C2H4 adsorbed on hydroxylated hexagonal La2O3(0001), with 10.0 OH per nm², coverage 0.83 per nm², intact
functional: ωB97M-V//r2SCAN+rVV10
remark: not checked against measurements; one of several forms of this termination; the surface is metastable, as it has a lower form
adsorption energy (negative if bound): -0.36 eV

first transition state in the aqueous cleavage of the Si-O bond of Si(OH)3-OAl(OH)3⁻ (a cluster model of a silicate of Al) by HF2⁻, 3 further explicit waters, etchant at 1 mol/L, associative path; at this point: Si-F forms
functional: ωB97M-V/SMD//B3LYP-D4
remark: continuum solvation is poor at so high a charge
Si-O Wiberg bond order (bond to the leaving group): 0.76
intrinsic atomic orbital charge on the central Si: 1.89 e
intrinsic atomic orbital charge on the leaving O: -1.08 e
Si-F Wiberg bond order (forming bond): 0.27

gas-phase dissociative electron attachment e⁻ + InMe(NH3) → InMe⁻ + NH3
functional: B2GP-PLYP-D3(BJ)//ωB97X-D3(BJ)
remark: not checked against measurements
thermochemical threshold energy at 0 K: 0.21 eV

ZrO2 (polar orthorhombic Pca2₁) doped with Cd on 6.25% of the cation sublattice and charge-balanced by vacancies on 3.12% of O sites, fully relaxed Zr30Cd2O62 supercell, one special quasi-random structure
functional: r2SCAN+rVV10
mean Born effective charge of Cd: 2.48 e
mean Born effective charge of Zr: 5.33 e
mean Born effective charge of O: -2.66 e

dissociation of Mo(NH3)F5* into MoF5* and NH3* on Mo/N-terminated β-Mo2N(001)
functional: harmonic transition-state theory on rev-vdW-DF2
remark: this method missed its lab check on barriers; the program warned about an electronic state; a lower minimum than the products' lies just after the saddle
log10 of the backward rate constant in s⁻¹ (300 °C, per site at unit coverages): -1.2

m-HfO2, S_O–H_i pair, charge state -1, 3-fold coordinated O site, C1 symmetry
functional: RPBE at r2SCAN's lattice
bond length H-Hf (the shortest at the defect): 1.915 Å

gaseous AlMe(NHMe)⁻, singlet, anion of: methyl(methylamido)aluminium
functional: ωB97X-D3(BJ)
zero-point energy: 2.379 eV

adsorbed CHF3 on clean NiAl(110), non-dissociative adsorption, θ = 1.08 nm⁻²
functional: rev-vdW-DF2
remark: the same calculation in r2SCAN+rVV10 missed its lab check
adsorption energy (negative if bound): -0.17 eV

(110) face of bare molybdenum, ordered monolayer of the carboxylic acid C3H6O2 (R-COOH → RCOO* + ½ H2, R = ethyl)
functional: optB88-vdW on rev-vdW-DF2 geometries
remark: not checked against measurements; a small difference, which magnifies errors; at one density or more, a carboxylate has bent over, and binds through its carbon too
reaction energy per added molecule (on going from 3.58 to 4.09 per nm², negative if favourable): -2.3 eV
reaction energy per added molecule (on going from 4.09 to 4.77 per nm², negative if favourable): -2.5 eV

ZrO2 (polar orthorhombic Pca2₁) doped with Ca on 3.12% of the cation sublattice and charge-balanced by vacancies on 1.56% of O sites, (111) film, 0% biaxial strain, Zr31CaO63 SQS cell, single domain, axis 1 = long axis, axis 3 ∥ P (fluorite reference)
functional: DFT (r2SCAN)
remark: not checked against measurements
elastic constant C44: 81 GPa
elastic constant C55: 75 GPa
elastic constant C66: 109 GPa

clean TiN (100) facet, tricarbonyl(2,3-dimethylbutadiene)ruthenium adsorbed on a full inhibitor layer of pyridine (bound by pyridine → C5H4N* + ½ H2; 4.5 per nm²), surface cell area 1.78 nm², p = 10 Pa
functional: transition-state theory on optB88-vdW//r2SCAN+rVV10
remark: not checked against measurements; its electronic state is in doubt; with estimated vibrations
log10 of the equilibrium fractional coverage by the intact molecule, ignoring reactions (250 °C): -9.0

a 5-layer stack of WS2 in AbA BcB CbC BcB CaC stacking, sites lettered from the bottom, anions in capitals
functional: DFT (LDA)
remark: not checked against measurements
mean electrostatic potential at layer 2's atoms minus layer 1's (from the bottom): -66.2 mV
mean electrostatic potential at layer 3's atoms minus layer 2's (from the bottom): -1.0 mV
mean electrostatic potential at layer 4's atoms minus layer 3's (from the bottom): 0.1 mV
mean electrostatic potential at layer 5's atoms minus layer 4's (from the bottom): -89.5 mV

Si at the (11-22)[1-100] symmetric tilt grain boundary of hcp Ru, solute coverage of one atom per 0.95 nm²
functional: RPBE
remark: the same calculation in r2SCAN missed its lab check
segregation energy from a substitutional site in bulk Ru (negative if bound) (most stable site): -0.32 eV

D022 Al3Ti, r2SCAN-optimized geometry
functional: DFT (r2SCAN)
product ρλ of resistivity and mean free path (constant mean free path, along a): 14.0 ×10⁻¹⁶ Ω m²
product ρλ of resistivity and mean free path (constant mean free path, along c): 15.1 ×10⁻¹⁶ Ω m²
product ρλ of resistivity and mean free path (constant mean free path, from the conductivity's mean over directions): 14.3 ×10⁻¹⁶ Ω m²

amorphous 1:4:1 indium-gallium-zinc oxide, O vacancy (charge +1; the missing O was bonded to 3 Ga; nearest metals Ga at 1.7 Å, Ga at 2.0 Å, Ga at 2.1 Å, Ga at 2.8 Å and Ga at 3.4 Å)
functional: LAK on r2SCAN geometries
remark: not checked against measurements; a learned potential made the glass; this form is never the stable one in HSE06
standard deviation of the whole ESR pattern from In, Ga and H hyperfine splittings: 83.7 mT
standard deviation of the whole ESR pattern from In, Ga and H hyperfine splittings (without the nucleus that adds most): 18.1 mT
participation ratio of the spin (as a share of a cell of about 170 atoms): 0.036

a-Al2O3 functionalized with OH at 7.2 groups/nm², surface O atom (bonded to 3 Al; accepting an H bond from O; 2.9 Å below the adsorbate-free surface's top heavy atom) beside intact adsorbed GaMe3, at a coverage of 0.90/nm²
functional: HSE06 ΔSCF on r2SCAN+rVV10 geometries
remark: its lab check passed, but had no case like this; one small patch, and a learned potential made the glass; the surface is metastable, as it has a lower form; a bond of the surface opens
core-level O 1s binding energy (from the vacuum level of the adsorbate-free surface, calibrated to one measured line): 535.90 eV
core-level O 1s binding-energy shift (relative to the substrate's own line): -0.09 eV

gaseous B(OH)2, name: dihydroxoboron
functional: binary-encounter-Bethe (BEB) theory on Hartree-Fock orbitals with an ωB97M-V threshold
remark: not checked against measurements
total electron-impact ionization cross section at 10 eV: 0.158 Å²
total electron-impact ionization cross section at 12 eV: 0.346 Å²
total electron-impact ionization cross section at 15 eV: 0.617 Å²
total electron-impact ionization cross section at 20 eV: 1.44 Å²
total electron-impact ionization cross section at 30 eV: 3.03 Å²
total electron-impact ionization cross section at 50 eV: 4.56 Å²

gaseous In(OEt), name: ethoxoindium
functional: ωB97M-V//ωB97X-D3(BJ)
remark: not checked against measurements
vertical ionization energy: 8.62 eV
adiabatic ionization energy: 8.18 eV
adiabatic electron affinity: 0.15 eV
anion vertical detachment energy: 0.21 eV

zincblende SiC, V_C–V_Si pair, 3C polytype, charge +1, spin 3/2, about C3v symmetry, nucleus: Si with 4 C at 1.88 to 1.89 Å, 4.61 Å from the atom with the most spin, mean of 3 alike
functional: r2SCAN on HSE06 geometries
remark: a state with opposed spins is lower; not HSE06's ground state
net spin on the atom (in its Voronoi cell): 0.007 electrons

H interstitial in 4:1:1 (In:Ga:Zn) amorphous In-Ga-Zn oxide, 174-atom supercell, sample 3
functional: r2SCAN + transition-state theory
remark: a learned potential made the glass; not checked against measurements
ratio of the proton's diffusivity to the deuteron's (at 100 °C): 1.1
ratio of the proton's diffusivity to the deuteron's (at 200 °C): 1.1
ratio of the proton's diffusivity to the deuteron's (at 300 °C): 1.2
ratio of the proton's diffusivity to the deuteron's (at 400 °C): 1.3

restructured a-Si3N4 with NH2 and NH, recoil ejection of NH2 from the surface, 1.16 nm² cell, 0 K, initial velocity along the outward normal given to the whole NH2 unit, which is anchored by 1 N-Si bond and whose N sits 0.75 Å below the top atom
functional: r2SCAN molecular dynamics
remark: not checked against measurements; a learned potential made the glass; the threshold for a recoil of one of its atoms alone could be quite different
threshold recoil energy: 5.91 eV
ratio of the threshold recoil energy to the frozen-atom removal energy: 1.19

S substituting for Al at the Σ11 (113)[1-10] symmetric tilt grain boundary in L12 Al3Sc, one solute atom per 1.11 nm²
functional: DFT-PBEsol
remark: not checked against measurements
Rice-Wang change in the work of separation per solute atom (negative if embrittling) (solute left where the cleavage finds it): -0.99 eV

non-crystalline In-Ga oxide of metal composition In:Ga = 3:1, O atom (bonded to 1 In and 2 Ga; 3.54 Å from the defect) at interstitial H (charge +1; as a hydroxyl; nearest metals In at 2.4 Å, Ga at 2.7 Å, In at 2.7 Å, In at 2.8 Å and In at 2.9 Å)
functional: LAK on r2SCAN geometries
remark: such values missed their lab check; a learned potential made the glass
quadrupole coupling C_Q of ¹⁷O: 5.66 MHz

6-atom Rh cluster on the Ir(111) surface, lowest-lying isomer found, unreacted with the support
functional: DFT-PBEsol
remark: the same calculation in r2SCAN+rVV10 missed its lab check; a larger cell may hold a lower, longer shape
binding energy per atom against isolated adatoms (positive if bound): 0.71 eV
energy to detach one atom as an isolated adatom: 1.16 eV
energy per atom relative to the bulk metal: 0.69 eV
binding energy per atom against free atoms (positive if bound): 5.98 eV
energy to split into adsorbed clusters of 4 and 2 atoms: 1.74 eV
energy to split into adsorbed clusters of 3 and 3 atoms: 1.73 eV